crystal; space group; system; method; remark; result
OH-terminated amorphous HfO2 (6.7 OH nm⁻²); -; "HfI4 adsorbed on a full inhibitor layer of trimethoxy(propyl)silane (bound by Si(nPr)(OMe)3 + H* → SiC5H13O2* + CH4O; 2.5 per nm²), less one molecule per cell,, A = 1.19 nm², P = 10 Pa"; transition-state theory on rev-vdW-DF2//r²SCAN+rVV10; "not checked against measurements; one patch of a glass that a learned potential made; with estimated vibrations"; log10(equilibrium coverage) of the molecularly adsorbed species at 250 °C, as a fraction of sites and with reactions neglected -3.6
TiAl3; I4/mmm; interstitial Cl, under 1 bar of Cl2, if no compound forms; r2SCAN; not checked against measurements; "log₁₀ ceq (dissolved Cl atoms per host atom, T = 100 °C) -55.1; log₁₀ ceq (dissolved Cl atoms per host atom, T = 400 °C) -32.7; log₁₀ ceq (dissolved Cl atoms per host atom, T = 800 °C) -22.3"
monoclinic ZrO2; P21/c; S on O's site, on the O site with 3 Zr neighbours at a mean 2.09 Å, net spin 0 μB at charge +6 and 1 μB at charge +5, in a metastable form at charge +5; r2SCAN; "it has rearranged away from the named sites; one charge is never the lowest (negative U); an unsure charge correction; the host also self-traps holes; such energies were too low in their lab check"; vertical PL energy, valence band hole captured by the defect at q = +5 2.42 eV
Ga in place of one Ir atom 1.8 Å below the Ir(100) surface; -; -; RPBE on rescaled rev-vdW-DF2 geometries; "the same calculation in rev-vdW-DF2 missed its lab check on pure metals; the real surface reconstructs, unlike this one"; "E_form(Ga_Ir) with respect to GaH3(g) − 3/2 H2(g) and solid Ir -1.46 eV; segregation energy E_seg with respect to the same type of site at a depth of 3.8 Å (negative if this site is favoured) -0.06 eV"
Zr-doped rutile TiO2 (1 Zr replacing Ti in 8 formula units); -; single-domain Cm film, coherent (110) epitaxy on SnO2, ideal rutile axes chosen so that a ≤ b, fixed-strain response at 0 K; LDA; "the same calculation in r2SCAN+rVV10 missed its lab check; functionals give different space groups; for one orientation of the dopants; the cell is polar, so this may be a frozen ferroelectric's response; undoped rutile TiO2 comes out much too soft"; "out-of-plane differential permittivity averaged over fields from −1 to +1 MV/cm 78.8; out-of-plane polarization change ΔP⊥ under an applied field of 1 MV/cm 6.89 μC/cm2; out-of-plane Wst at 1 MV/cm 3.19 J/cm³"
CuAu-I ordered InGaAs2; P-4m2; Vac(Ga) center, ordered model with indium and gallium on alternate (001) planes (actual alloy mostly disordered), defect charge -3; r2SCAN; "such values missed their lab check; one k-point can split like atoms by about 0.3 eV"; mean initial-state As 3d binding energy shift of 4 atoms at 2.2 Å from the defect centre, relative to the pristine crystal -1.15 eV
F-43m InP containing 7.3×10²⁰ cm⁻³ of Se_P defects (3.7% of P sites); -; without spin-orbit coupling, r2SCAN+rVV10 cell size and shape kept as before doping, periodically spaced neutral dopants; LAK on r²SCAN geometries; "the same calculation in HSE06 missed its lab check; the sampled k-points may miss some valleys"; "optical gap widening in a charged cell of the undoped host with as many extra electrons and a uniform positive background 0.917 eV; optical mass m_opt with the donors replaced by host atoms and jellium at the same free-electron count 0.302 m₀; unscreened plasma frequency of the undoped host with the same number of electrons in a jellium background 1.82 eV"
pristine Ru(0001); -; "reaction Mo(PhEt)2 → C16H19Mo* + H* (by C-H scission; Mo(PhEt)2 = bis(ethylbenzene)molybdenum), surface cell area 1.01 nm²"; r²SCAN+rVV10; crowded by its periodic images; "dTS(C–H) of the bond cleaved in the reaction 1.44 Å; TS imaginary frequency (lower bound) 756 1/cm; zero-point energy of the transition state less that of the separated reactants -0.36 eV"
gas-phase protolysis RuCp2 + HCl → RuCpCl + CpH; -; -; PW6B95-D3(BJ)//ωB97X-D3(BJ); the same calculation in ωB97M-V missed its lab check on transition metals' reaction enthalpies; reaction enthalpy ΔHr (298 K) 195.8 kJ/mol
amorphous In-Ga-Zn oxide (In:Ga:Zn = 2:2:1); -; O atom (bonded to 1 In and 2 Ga at 1.81 to 2.12 Å), defect-free, quenched sample 2; LAK on r²SCAN geometries; "such values missed their lab check; a learned potential made the glass"; ¹⁷O quadrupole coupling constant (C_Q) -3.98 MHz
Hf2Au intermetallic; I4/mmm; at the r2SCAN equilibrium geometry; r2SCAN; -; "ρ₀λ product along a (constant mean free path approximation) 19.3 ×10⁻¹⁶ Ω m²; (ρ₀λ)_c, constant mean free path 31.4 ×10⁻¹⁶ Ω m²; ρλ (constant λ, from direction-averaged σ) 22.1 ×10⁻¹⁶ Ω m²"
gas-phase dissociative electron attachment e⁻ + B(OMe)3 → B(OMe)2⁻ + OCH3; -; -; PBE0-D3(BJ)//ωB97X-D3(BJ); not checked against measurements; thermodynamic threshold energy at 0 K 5.17 eV
gaseous SH(NMe2); -; name: (dimethylamido)hydridosulfur; binary-encounter-Bethe (BEB) theory on Hartree-Fock orbitals with an ωB97M-V threshold; not checked against measurements; "maximum total electron-impact ionization cross section 11.5 Å²; E(σ_max) for electron-impact ionization 72 eV"
4H-SiC(0001) slab with one H atom bonded to each top-layer Si atom; -; "O atom (in H3O4Ru; bonded to Ru) of reacted RuO4 (split into ORu (on C and Si) and 3 × OH (with H from the slab, on Si)), θ = 1.02 nm⁻²"; r²SCAN+rVV10; other products may be lower; "interatomic distance between bonded O and Ru atoms 1.74 Å; z − z(top heavy atom of the adsorbate-free surface) 3.0 Å"
CF3 adsorbed on bare TiN(100); -; coverage 0.86 per nm², intact; rev-vdW-DF2; the same calculation in r2SCAN+rVV10 missed its lab check; adsorption energy, defined as E(adsorbate/surface) − E(surface) − E(free adsorbate) -2.57 eV
β-Si3N4(0001) bearing 6.0 NH2 groups and 6.0 NH groups per nm²; -; "reaction N-H* + N-Si(SiCl3)Cl2* → (N)2Si(SiCl3)Cl* + HCl (later ligand exchange; following N-H* + Si2Cl6 → N-Si(SiCl3)Cl2* + HCl; the grafted Si is bonded to one NH of the surface; SiCl3 = trichlorosilyl), 1.50 nm² supercell"; ωB97M-V//r²SCAN+rVV10 with a CCSD(T) cluster correction; "r2SCAN+rVV10 missed its lab check on barriers; may be largely strain; the saddle may be that of another motion"; ΔE‡ 1.50 eV
gas-phase reaction AuCl(PEt3) → AuCl + PEt3; -; -; PBE0-D3(BJ); this method missed its lab check; "DH_298 (bond dissociation enthalpy) 311.4 kJ/mol; entropy change of the reaction at 298 K and 1 bar 164 J/(mol K)"
gas-phase electron–RuH2F2 collision process yielding the RuHF2⁺ fragment ion, a neutral H atom and 2 free electrons; -; -; B2GP-PLYP-D3(BJ)//ωB97X-D3(BJ); not checked against measurements; thermodynamic threshold energy at 0 K 12.92 eV
the gas-phase dissociative electron attachment e⁻ + Ga(OH)3 → Ga(OH)2 + OH⁻; -; -; r²SCAN-D4//ωB97X-D3(BJ); not checked against measurements; thermodynamic threshold energy at 0 K 2.52 eV
bare NiO(100); -; top Ni atom (originally bonded to 5 O) carrying 2 HCOO (the surface has 2 H on its O atoms), 1.38 nm² cell; r²SCAN+rVV10; -; "QTAIM charge of the Ni atom 1.23 e; total Bader charge on the ligands -1.44 e; displacement of the Ni atom away from the surface 0.93 Å; shortest bond distance from the Ni atom to the surface 1.88 Å; remaining surface coordination of the Ni atom, ligands excluded 2"
electron-impact polar dissociation of CoO gas to O⁻ + Co⁺; -; -; CCSD(T)//ωB97X-D3(BJ); "not checked against measurements; some of this molecule's thresholds have a large triples correction"; thermodynamic threshold energy at 0 K 10.50 eV
reaction Al(CH3CH(CH2)CH3)2* → Al(CH3CH(CH2)CH3)* + CH3CH(CH2)CH3* on Al-terminated RuAl(100); -; -; harmonic transition-state theory on RPBE//rev-vdW-DF2; -; "log10 of the forward rate coefficient in s⁻¹ at 200 °C 7.2; log10 of the forward rate coefficient in s⁻¹ at 300 °C 8.2; log10 of the forward rate coefficient in s⁻¹ at 400 °C 8.9; log10 of the reverse rate constant in s⁻¹ at 300 °C, per site at unit coverages 8.4"
added Mo atom in a-SiN:H (H content 20 at.%); -; averaged over the lowest-energy site in each cell; PBEsol on r²SCAN geometries; "not checked against measurements; the glass is a bond-switching model; this method may prefer other sites"; "(2+/1+) level relative to the valence band maximum 0.91 eV; (1+/0) level relative to the valence band maximum 1.31 eV"
the aqueous equilibrium C6H6O2 ⇌ C6H5O2⁻ + H⁺; -; ligand, in any protonation state: catecholate; DLPNO-CCSD(T)/CBS//B3LYP-D4 plus ωB97M-V/SMD solvation with no outer waters and a literature proton hydration energy; "the same calculation in ωB97M-V/SMD missed its lab check; the method's mean absolute error on like measurements is 3.2 log units"; acid ionization constant (pK_a) at 25 °C 13.5
Al on Ta's site in a stack of amorphous HfO2 between TaN(001) electrodes; -; at interface 1 in the electrode's terminating plane, bound to 5 N + 1 O, defect density 8.0×10¹³ per cm²; r2SCAN; "one site in one model; only its sign was checked against measurements"; electron Schottky barrier shift (positive if the effective work function rises) -0.04 eV
the reaction HCOOH* → CHOH* + O* on Mo(110) precovered with 1.7 PhEt per nm²; -; 1.75 nm² cell, PhEt: ethylbenzene; rev-vdW-DF2; "this method missed its lab check on clean surfaces' barriers; the search may have missed a lower arrangement of the layer; any barrier to entering the layer is left out"; TS energy vs. gas-phase reactant -1.18 eV
gas-phase reaction HfH → Hf + H; -; -; a collision-limit estimate on r²SCAN-D4//PBE0-D3(BJ); "not checked against measurements; spin-orbit coupling is treated only roughly"; "log10 of an upper bound on the high-pressure rate constant in s⁻¹ at 200 °C -12.7; log10 of an upper bound on the high-pressure rate constant in s⁻¹ at 300 °C -7.8; log10 of an upper bound on the high-pressure rate constant in s⁻¹ at 400 °C -4.4"
pristine W(110) compared with an amorphous Si3N4 surface carrying 4.3 NH2 and 4.3 NH groups per nm²; -; "initial uptake of bis(cyclopentadienyl)dimethylhafnium after the inhibitor (dimethylamino)trimethylsilane (100 Pa; a layer with a one-molecule gap in each cell wherever it stays), gas-phase precursor at a pressure of 10 Pa"; transition-state theory on optB88-vdW//r²SCAN+rVV10 (no better than guessing on published processes); "r2SCAN+rVV10 missed its lab check on sticking probabilities; first steps on ideal surfaces, not a film's selectivity; one patch of a glass that a learned potential made; the limits are for a further step that takes 1 s or no time; the slab has a lower form; this approach missed its lab check on selectivity; uptake on W(110) may be too high"; "minimum log10 ratio of the uptake rate on W(110) to that on Si3N4 at 250 °C 3.9; minimum log10 ratio of the uptake rate on W(110) to that on Si3N4 at 350 °C 1.1; log10(uptake rate on W(110) / uptake rate on Si3N4) at 250 °C, upper limit 7.0; log10(uptake rate on W(110) / uptake rate on Si3N4) at 350 °C, upper limit 7.0"
CO2* → CO* + O* on Rh(111) at a CO precoverage of 9.9 nm⁻²; -; supercell area of 1.01 nm²; harmonic transition-state theory on rev-vdW-DF2; "this method missed its lab check on clean surfaces' barriers; the barrier may be too high, as the path starts above the reactants' lowest state"; "log10 of the forward rate coefficient in s⁻¹ at 200 °C -2.7; log10 of the forward rate coefficient in s⁻¹ at 300 °C -0.3; log10 of the forward rate coefficient in s⁻¹ at 400 °C 1.4; log10 of the reverse rate constant in s⁻¹ at 300 °C, per site at unit coverages 3.7; log10 γ (reaction probability per gas-phase collision with the surface, no blocking by the layer, 300 °C) -13.0"
otherwise H-passivated Si(001)-(2×1) surface; -; "band of the bend of H bonded to two Si (mixed with the bend of SiH bonded to two Si; the higher in wavenumber of 2 such; one mode per cell) at the reacting site after the step Cl* + H* → HCl(g) (with both atoms from the first of two neighbouring top atoms that aren't dimerised (SiH-Cl and SiH-H); each site atom also has an outer H), 2.4 nm² surface cell"; rev-vdW-DF2; "not checked against measurements; the product may have lower forms"; IR intensity per cell with the field normal to the surface 0.8 km/mol
cluster of 4 Ta atoms on Ti(0001); -; unreacted on the surface; RPBE; "the same calculation in r2SCAN+rVV10 missed its lab check; the slab's magnetism may be an artefact"; energy of the heaped or upright form less the flat-lying form 1.75 eV
the gas-phase dissociative electron attachment e⁻ + AlMe(NCO) → AlMe + NCO⁻; -; -; PBE0-D3(BJ)//ωB97X-D3(BJ); not checked against measurements; thermodynamic threshold energy at 0 K 0.46 eV